## reaction Zr(cyclo[CCHCHCHCH])(CH3)2(Cp)* → Zr(CH3)2(Cp)* + cyclo[CCHCHCHCH]* on Al-terminated D023-ZrAl3(110)
RPBE//rev-vdW-DF2 results
remark: no saddle was found on the path
E_max(proposed path) − E(adsorbed reactant): 0.56 eV

## the reaction Al(CH3CH(CH2)CH3)2(hfac)* → Al(CH3CH(CH2)CH3)(hfac)* + CH3CH(CH2)CH3* on Al/Cu-terminated θ-CuAl2(101), hfac: hexafluoroacetylacetonate
rev-vdW-DF2 results
remark: this method missed its lab check; the surface itself rearranges; the barrier may be far too high, as the top wasn't joined to the reactant; no saddle, as the path falls straight to the products; further bonds break past the saddle
E_max(proposed path) − E(adsorbed reactant): 0.39 eV

## dissociation of Ni(CH3N(CH2)CH2CH2N(CH3)CH3)* into Ni* and CH3N(CH2)CH2CH2N(CH3)CH3* on Al-terminated NiAl(100)
r2SCAN+rVV10//rev-vdW-DF2 results
remark: the same calculation in rev-vdW-DF2 missed its lab check; the barrier may be far too high, as the top wasn't joined to the reactant; no saddle, as the path falls straight to the products
E_max(proposed path) − E(adsorbed reactant): 0.87 eV

## (CH3)3CN ligand loss from adsorbed Mo((CH3)3CN)2, Mo((CH3)3CN)2* → Mo((CH3)3CN)* + (CH3)3CN*, on the Si-terminated Mo5Si3(110) surface
optB88-vdW//rev-vdW-DF2 results
remark: the same calculation in rev-vdW-DF2 missed its lab check; no saddle, as the path falls straight to the products
E_max(proposed path) − E(adsorbed reactant): 0.05 eV

## reaction Ti(N(CH3)2)2Cl2* → Ti(N(CH3)2)2Cl* + Cl* on Si-terminated C49-TiSi2(021) (axes a < c < b)
rev-vdW-DF2 results
remark: this method missed its lab check; no saddle, as the path falls straight to the products
E_max(proposed path) − E(adsorbed reactant): 0.13 eV
E_max(proposed path) − E(gas-phase reactant): -1.56 eV

## the reaction PF3* → PF2* + F* on Al-terminated Ni2Al3(10-11)
rev-vdW-DF2 results
remark: this method missed its lab check; an adsorbate has partly split; no saddle, as the path falls straight to the products; further bonds break past the saddle
E_max(proposed path) − E(adsorbed reactant): 0.00 eV

## the reaction Al(CH3)2Cl* → Al(CH3)2* + Cl* on Al-terminated γ-TiAl(110) precovered with 3.7 CH3CH(CH3)O per nm², 1.37 nm² cell
r2SCAN+rVV10//rev-vdW-DF2 results
remark: the same calculation in rev-vdW-DF2 missed its lab check on clean surfaces' barriers; an adsorbed state may be short-lived; the layer rearranges into a higher form than its reference, and a lower one may exist; the search may have missed a lower arrangement of the layer; no saddle, as the path falls straight to the products; the slab's lower magnetic state isn't used
E_max(proposed path) − E(adsorbed reactant): 0.04 eV

## dissociation of Al(C2H5)3* into Al(C2H5)2* and C2H5* on the Al-terminated RuAl(100) slab precovered by PF3 at 1.9 per nm², 1.07 nm² cell
rev-vdW-DF2 results
remark: this method missed its lab check on clean surfaces' barriers; an adsorbed state may be short-lived; no saddle, and the path may rise further
E_max(proposed path) − E(adsorbed reactant): 0.56 eV